bare Mo(110) versus amorphous Si3N4 with 4.3 NH2 and 4.3 NH per nm², initial uptake of Mo(C6H6)2 after the inhibitor (dimethylamino)trimethylsilane (100 Pa; a layer with a one-molecule gap in each cell wherever it stays), precursor at 10 Pa; transition-state theory on r²SCAN+rVV10 (no better than guessing on published processes) (remark: this method missed its lab check on sticking probabilities; first steps on ideal surfaces, not a film's selectivity; one patch of a glass that a learned potential made; the limits are for a further step that takes 1 s or no time; the slab has a lower form; this approach missed its lab check on selectivity; uptake on Mo(110) may be too high; uptake on Si3N4 may be too low); lower limit of log_10[R_uptake(Mo(110))/R_uptake(Si3N4)] at 150 °C: 16.8; lower limit of log_10[R_uptake(Mo(110))/R_uptake(Si3N4)] at 250 °C: 14.5; lower limit of log_10[R_uptake(Mo(110))/R_uptake(Si3N4)] at 350 °C: 13.0; upper limit of the log10 uptake-rate ratio Mo(110)/Si3N4 at 150 °C: 20.4; upper limit of the log10 uptake-rate ratio Mo(110)/Si3N4 at 250 °C: 17.4; upper limit of the log10 uptake-rate ratio Mo(110)/Si3N4 at 350 °C: 15.2